DFT results

Task: estimate the r2SCAN+rVV10 result for Nb2PbLi2O7 (I4/mmm).
Answer: harmonic mean of the directional hole effective masses 0.979 m_e

Q: What does DFT (PBE) give for La2Ti2O7 (Cmc21) (-2.25% biaxial strain in the (001) plane, other dimensions held)?
A: The harmonic mean of the directional hole effective masses is 2.857 m_e, the energy relative to the unstrained structure is 15.39 meV atom⁻¹ and the mean in-plane stress σ∥ (positive = tensile) is -8.520 GPa.

Task: estimate the DFT (PBEsol) result for ZnCdTe2 (Cm) ((001) plane strained biaxially by -1.5%).
Answer: harmonic mean of the directional hole effective masses 0.198 m_e, energy relative to the unstrained structure 3.096 meV atom⁻¹ and mean in-plane stress σ∥ (positive = tensile) -1.005 GPa

Q: What does DFT (PBEsol) give for Zr2HfO6 (Immm) (under 3 GPa pressure) (remark: doubtful)?
A: The harmonic mean of the directional hole effective masses is 0.702 m_e.

Task: estimate the GLLB-SC result for low quartz (SiO2) (under 1.5 GPa pressure) (remark: doubtful).
Answer: harmonic mean of the directional hole effective masses 3.296 m_e

Q: What does DFT (PBE) give for cubic perovskite SnCaO3 (Pm-3m) (remark: doubtful)?
A: The harmonic mean of the directional hole effective masses is 1.043 m_e.

Task: estimate the DFT-LDA result for InAl3N4 (Pm-3m) (-3% [110] uniaxial strain) (remark: doubtful).
Answer: harmonic mean of the directional hole effective masses 0.407 m_e

Task: estimate the r2SCAN meta-GGA result for Na2BiNbO6 (R3).
Answer: harmonic mean of the directional hole effective masses 3.554 m_e

Q: What does r2SCAN meta-GGA give for PbSb2O6 (R-3m) (under 4.5 GPa pressure)?
A: The harmonic mean of the directional hole effective masses is 3.543 m_e.

Q: What does DFT (PBE) give for CdS (P63mc) (under 1.5 GPa pressure)?
A: The harmonic mean of the directional hole effective masses is 0.313 m_e.
In experiments on CdS (phase not stated) at ambient pressure, the hole mass is 0.8 m_e (weighted average).

Task: estimate the DFT (PBEsol) result for Lu2ZnO4 (I4/mmm).
Answer: harmonic mean of the directional hole effective masses 0.699 m_e

Task: estimate the DFT-LDA result for TiSiC2 (P63mc).
Answer: harmonic mean of the directional hole effective masses 0.571 m_e